Calculated properties

LaWN<sub>3</sub> (lanthanum tungsten nitride) in R3m, rhombohedral by r2SCAN meta-GGA => nearest-neighbour bond length d(W–N) 1.87 Å, nearest-neighbour bond length d(La–N) 2.59 Å
CuHf<sub>2</sub>Ni<sub>2</sub> in Immm, orthorhombic by r2SCAN meta-GGA => electron occupation of the 5d subshell per hafnium atom 3.2, centroid of the occupied Hf 5d PDOS (E<sub>F</sub> = 0) -2.51 eV, electron occupation of the 3d subshell per nickel atom 8.8, centroid of the occupied Ni 3d PDOS (E<sub>F</sub> = 0) -2.51 eV, electron occupation of the 3d subshell per copper atom 9.7, centroid of the occupied Cu 3d PDOS (E<sub>F</sub> = 0) -3.38 eV